Computed values

crystal; space group; case; functional; remark; result
missing aluminum atom near the interface of Al0.5Ga0.5N coherently grown on GaN(0001); -; 4.1 Å into Al0.5Ga0.5N from interface 1, Ga-face (0001) GaN against Al0.5Ga0.5N, site bonded to 4 N; r²SCAN; "one site in one model; one charge is only metastable; the defect moves or rebonds away from this site; not converged with the cell's size; the same calculation in HSE06 missed its lab check"; +4/+3 trap level above the GaN valence band edge -0.44 eV
aqueous oxidation of the Si-H bond in Si(OH)3-H by H2O2 with NH3; -; +3 explicit H2O, [preassociated etchant] = 1 M, stepwise oxidation; B3LYP-D4/C-PCM; this method missed its lab check; ΔG at 25 °C from the lower to the upper of the two points defining the ωB97M-V barrier 66.5 kJ/mol
Hf0.5Zr0.5O2:(Ba,Ta) in the polar Pca2₁ phase, on 3.12% and 6.25% of cation sites respectively; -; unstressed, one Zr15Hf14Ta2BaO64 SQS, +P to −P along the lowest unconstrained path located, 32 f.u. switched; r2SCAN+rVV10; the saddle is unconfirmed; "average volume per cation in the transition-state structure 33.86 Å^3; calculated band gap (at the transition state) 4.2 eV"
parallel-stacked CdCl2 (top)/ZrSe2 (bottom) bilayer in the AbC AbC configuration; -; stacking sequence read from the bottom up, capital letters denote anions, lattice-matched by strain; HSE06 on r2SCAN+rVV10 geometries; not checked against measurements; calculated band gap 1.2 eV
4H-SiC/SiO2 heterostructure formed on the polar faces; -; "Si atom (bonded to 4 C at 1.86 to 1.89 Å; 2.5 Å from the defect's centre; 1.4 Å into the 4H-SiC from the interface at the C face (000-1) of 4H-SiC) at a C dangling bond (backed by three Si) with added NH2 (charge 0; 0.6 Å into the amorphous SiO2 from the interface at the C face (000-1) of 4H-SiC) in a stack"; HSE06 ΔSCF; "atoms' shifts narrowly missed their lab check; one small model of the interface; the frozen core made Si's shifts 12% too large in test molecules"; E_B(Si 2p) − ⟨E_B⟩(Si 2p inside defect-free 4H-SiC) -0.19 eV
amorphous In-Ga-Zn-O (In:Ga:Zn = 2:3:1); -; "Ga atom (neighbours O at 1.85, 1.87 and 1.88 Å; H at 1.55 Å; nearest metal Ga at 2.95 Å; 1.55 Å from the defect) at an O vacancy holding two H (charge 0; as two H on metals; the missing O was bonded to 1 In, 2 Ga and 1 Zn; nearest metals Ga at 2.0 Å, Ga at 2.2 Å, In at 2.3 Å, Zn at 2.8 Å and Ga at 3.4 Å)"; r²SCAN; "such values missed their lab check; a learned potential made the glass"; "⁷¹Ga QCC (C_Q) -19.5 MHz; asymmetry η_Q of the quadrupole coupling tensor 0.74"
amorphous In-Ga-Zn-O (In:Ga:Zn = 1:3:6); -; "metal with a share of the trapped electrons at an O vacancy holding one H (charge -1; with two electrons trapped on metals)"; HSE06 ΔSCF on r2SCAN geometries; "not checked against measurements; a learned potential made the glass; without the cell's charged background, about 0.2 eV higher per unit of positive charge; some sites may ionize in a larger cell; some sites aren't minima in HSE06; some sites include a lasting rearrangement of the glass; most sites are probably less stable than at charge +1"; "Ga 2p ⟨ΔE_b⟩ over 23 Ga sites (zero at the mean Ga binding energy of the film without defects) -0.61 eV; Ga 2p CLS (min. of 23 Ga sites, site BE minus average Ga BE in the defect-free film) -1.11 eV; shift in Ga 2p core-electron binding energy (ΔCEBE) from the Ga average of the film without defects, maximum of 23 gallium sites -0.18 eV"
amorphous In-Zn-O with In:Zn = 5:1; -; "O atom (bonded to 2 In and 2 Zn; 2.55 Å from the defect) at interstitial H (charge +1; as a hydroxyl; nearest metals Zn at 2.5 Å, In at 2.6 Å, In at 2.6 Å, In at 3.0 Å and Zn at 3.2 Å)"; r²SCAN; "not checked against measurements; a learned potential made the glass; without the cell's charged background, about 0.2 eV higher per unit of positive charge; with the core hole its sign may differ"; "initial-state chemical shift of the O 1s binding energy from its mean in the defect-free film 0.14 eV; O 1s binding energy shift in the initial-state approximation, relative to the same atom without the defect 0.05 eV"
baddeleyite-type hafnium(IV) oxide; -; magnesium replacing hafnium neighboring tungsten replacing hafnium, charge -2, spin 1, about C1 symmetry, nucleus: Hf with 7 O at 2.06 to 2.25 Å, 3.41 Å from the atom with the most spin; HSE06; "hardly checked against measurements for such a metal; the isotropic part lacks core polarization"; "¹⁷⁷Hf A-tensor eigenvalue of smallest magnitude 7.45 MHz; principal component of A(¹⁷⁷Hf) with the second-largest magnitude 7.94 MHz; principal component of A(¹⁷⁷Hf) with the largest absolute value 8.40 MHz"
bare (111)-oriented aluminum surface; -; ordered monolayer of the phosphonic acid C12H11O3P (R-PO(OH)2 → RPO3H* + ½ H2, R = biphenyl-4-yl), 4.84 molecules/nm², 2 per cell; rev-vdW-DF2; not checked against measurements; Φ_bare 4.26 eV
WCl5 adsorbed on Si(100)-(2×1) with one NH2 and one H per dimer, all NH2 on the same side of the row; -; molecularly adsorbed at 0.85 per nm²; HSE06-D3//r2SCAN+rVV10; "not checked against measurements; the gap nearly closes, so it's sensitive to the cell and method"; adsorbate binding energy E_b (more negative = stronger binding) -1.87 eV
antipolar orthorhombic (Pbca) Hf0.5Zr0.5O2 with Ca on 6.25% of the cation sites and compensating vacancies on 3.12% of the O sites; -; clamped to the polar phase's (001) plane at -2% biaxial strain, in its own lowest orientation, one quasi-random Hf15Zr15Ca2O62 cell; PBEsol; not checked against measurements; "shortest lattice parameter of the pseudocubic cell 4.939 angstrom; middle pseudocubic lattice parameter 5.144 angstrom; longest pseudocubic lattice constant 5.263 angstrom"
cubic copper; Fm-3m; randomly distributed substitutional Ar on Cu sites, 5.8 defects per 100 lattice sites, static lattice, directionally averaged; r2SCAN + Kubo-Greenwood on PBEsol geometries; "the lattice partly rebuilt itself on relaxing; a cell changed shape, which a film might not allow"; "ρ_0 31.8 uOhm cm; ρ_res/c (c = defect concentration) 5.5 μΩ cm per % of sites"
SiMe3Cl adsorbed on bare tetragonal W2N(001), of the β-Mo2N type; -; coverage 0.68 per nm², intact; vdW-DF2; "the surface is metastable, as it has a lower form; at best metastable, as a reacted form is lower in r2SCAN+rVV10"; shortest bond length between an Cl atom of the adsorbate and an W atom of the surface 2.74 angstrom
Ir(CH2CHCHCH2) adsorbed on the Ir (100) facet; -; -; optB88-vdW//rev-vdW-DF2; the same calculation in rev-vdW-DF2 missed its lab check; energy of formation from Ir(s), CH4(g) and H2(g) 2.57 eV
amorphous Ga-Zn-O with Ga:Zn = 1:5; -; "H atom (of a hydroxyl; nearest O at 0.968 and 2.20 Å; its O has Zn at 2.01 Å (which has 4 O), Zn at 2.03 Å (4 O), Zn at 2.07 Å (4 O)) at interstitial H (charge +1; as a hydroxyl; nearest metals Zn at 2.3 Å, Zn at 2.5 Å, Zn at 2.5 Å, Zn at 2.6 Å and Zn at 2.7 Å)"; r²SCAN; "such values missed their lab check, which had only other elements; a learned potential made the glass"; "²H C_Q 0.292 MHz; asymmetry η_Q of the quadrupole coupling tensor 0.02"
wurtzite aluminium nitride; P6_3mc; calcium replacing aluminum neighboring magnesium replacing aluminum, charge -1, spin 1/2, about Cs symmetry, nucleus: Al with 4 N at 1.88 to 1.90 Å, 3.22 Å from the atom with the most spin; PBEsol on HSE06 geometries; the isotropic part lacks core polarization; "²⁷Al isotropic hyperfine coupling constant 1.30 MHz; ²⁷Al anisotropic hyperfine constant b (A∥ = a + 2b) 0.57 MHz"
clean rutile TiO2(110); -; ordered monolayer of the sulfonic acid C12H26O3S (R-SO3H → RSO3* + H*, R = dodecyl, H* on a surface anion), 2.61 molecules/nm², 1 per cell; optB88-vdW on rev-vdW-DF2 geometries; "this kind of calculation missed its lab check; sensitive to the slab's thickness; such changes were mostly too negative"; work function change upon coating (vacuum level shift, no band bending) -0.69 eV
[Cu(NH2OH)2(H2O)]⁺(aq) + NH2OH(aq) ⇌ [Cu(NH2OH)3]⁺(aq) + H2O; -; ligand, in any protonation state: hydroxylamine; PBE0-D3(BJ)/SMD//B3LYP-D4 with no outer waters; "the same calculation in ωB97M-V/SMD missed its lab check; the method's mean absolute error on like measurements is 10.0 log units"; log10 of the association constant at 25 °C 0.8
single In vacancy near where Al2O3 meets the As-terminated (001) face of In0.5Ga0.5As; -; 2.3 Å into In0.5Ga0.5As from interface 2, lower As-terminated (001) In0.5Ga0.5As against Al2O3, site bonded to 4 As; HISS; "one site in one model; a metastable level in HSE06; the defect moves or rebonds away from this site; includes a wider rearrangement of the stack; the same calculation in HSE06 missed its lab check"; -1/-2 trap level above the In0.5Ga0.5As valence band edge 0.42 eV
gas-phase formation of W(OOH)Cl5 and HCl from WCl6 and H2O2 by protonolysis; -; -; PBE0-D3(BJ)//ωB97X-D3(BJ); the same calculation in ωB97M-V missed its lab check on transition metals' reaction enthalpies; enthalpy change of the reaction at 298 K -25.4 kJ/mol
orthorhombic iridium monosilicide; Pnma; magnesium diffusing by the vacancy mechanism, at a Si lattice site with a paired Si vacancy, cell axes ordered b < a < c; optB86b-vdW on r2SCAN geometries; "not checked against measurements; an upper bound; activation energies built on it missed their lab check"; "migration barrier E_m (∥ [010]) 1.25 eV; upper limit on the migration energy for diffusion in all three dimensions 1.92 eV; highest saddle-point energy for solute jumps, relative to the most stable solute–vacancy pair 0.27 eV"
gas-phase protolysis Pt(MeCp)(CH3)3 + CH3C(O)OH → Pt(CH3C(O)O)(MeCp)(CH3)2 + CH4; -; -; transition-state theory with Eckart tunneling on ωB97M-V//ωB97X-D3(BJ); this method missed its lab check on rates; "log₁₀ of the rate coefficient in cm³ molecule⁻¹ s⁻¹ at 100 °C in the high-pressure limit -32.5; log₁₀ of the rate coefficient in cm³ molecule⁻¹ s⁻¹ at 200 °C in the high-pressure limit -29.0; log₁₀ of the rate coefficient in cm³ molecule⁻¹ s⁻¹ at 300 °C in the high-pressure limit -26.7; log₁₀ of the rate coefficient in cm³ molecule⁻¹ s⁻¹ at 400 °C in the high-pressure limit -25.0"
molybdenum; Im-3m; ordered alloy formed by replacing 1 out of every 16 Mo atoms with In, Mo15In (Pm-3m), neutral cell, [100] uniaxial tension with lateral and shear stresses relaxed; r²SCAN; -; "transverse strain perpendicular to the loading direction and to [010] at 1% tensile strain -0.3 %; transverse strain perpendicular to the loading direction and to [010] at 2.5% tensile strain -0.7 %; transverse strain perpendicular to the loading direction and to [010] at 5% tensile strain -1.4 %; transverse strain perpendicular to the loading direction and to [010] at 7.5% tensile strain -2.1 %; transverse strain perpendicular to the loading direction and to [010] at 10% tensile strain -2.8 %; transverse strain perpendicular to the loading direction and to [010] at 11.2% tensile strain -3.3 %"